Calculated properties

BAs, Ge substituting for As in a sheet, 1 in 16 by MACE-MPA-0 (machine-learned potential) -> energy of substitution 0.84 eV
Cs4AgAu3O4 in Fmm2, Co substituting for Au (site 1 of 2), 1 in 9 by r2SCAN+rVV10 (remark: doubtful: it includes the strain energy of another functional's geometry) -> energy of substitution -0.12 eV
GeSi in P3m1, #156, Sb atom occupying a Si lattice site, on 1 of 18 sublattice sites by r²SCAN (remark: doubtful) -> energy of substitution 0.98 eV
rock-salt TiC in Fm-3m, W substituting for Ti, 1 in 16 by RPBE (remark: doubtful: it includes the strain energy of another functional's geometry) -> energy of substitution 0.89 eV
GaLaO₄Sr in I4mm, #107, Si atom occupying a Ga lattice site, on 1 of 5 sublattice sites by SevenNet-0 (machine-learned potential) -> energy of substitution -1.69 eV
Al₃NiPt in P3m1, #156, Mn atom occupying a Ni lattice site, on 1 of 6 sublattice sites by LDA (remark: doubtful: it includes the strain energy of another functional's geometry) -> energy of substitution 2.05 eV
WMo3S8 in Pmm2, Re substituting for Mo (site 3 of 3), 1 in 6 by PET-OMat-S+D3(BJ) (machine-learned potential) -> energy of substitution 1.25 eV
Bi₂GeTe₄ in R3̄m, #166, As atom occupying a Te lattice site (6-fold site), on 1 of 16 sublattice sites by optB88-vdW (remark: doubtful: it includes the strain energy of another functional's geometry) -> energy of substitution 1.07 eV